Computed values

V2Zn5In (C222)
functional: HSE12s
volume: 16.7 Å3/atom

CdZnSeTe (P3m1)
functional: DFT-r2SCAN
volume: 28.7 Å3/atom

YTiBr$_{2}$Cl$_{4}$ (P1)
functional: r2SCAN+D3(BJ)-ATM
volume: 28.8 Å3/atom

TiCu$_{4}$ZnAl$_{2}$ (P4/mmm)
functional: DFT-PBEsol
volume: 13.0 Å3/atom

ScPS (P4/nmm)
functional: DFT-HSE06
volume: 16.4 Å3/atom

BaSrW$_{2}$O$_{8}$ (I-4)
functional: TM
volume: 15.6 Å3/atom

PbGe$_{7}$ (Pmm2)
functional: optB88-vdW
volume: 26.7 Å3/atom

Mg$_{2}$Ir$_{2}$Al (Immm)
functional: DFT-PBEsol
volume: 16.7 Å3/atom